Computed values

| formula | system | theory | remark | shorter active Co-C distance in the transition state [angstrom] | longer forming-or-breaking Co-C distance at the TS [angstrom] | reacting cobalt–cobalt internuclear distance in the activated complex [angstrom] |
|---|---|---|---|---|---|---|
| bare Co(0001) surface | reaction CoCp(CO)2 → Co(C5H5)(CO)* + CO* (CoCp(CO)2 = dicarbonyl(cyclopentadienyl)cobalt) at a full inhibitor layer of aniline (bound by aniline → C6H6N* + ½ H2; 2.0 per nm²), in-plane cell area 1.47 nm² | r2SCAN+rVV10 | the inhibitors move aside, over an unknown barrier | 1.88 | 2.33 | 2.40 |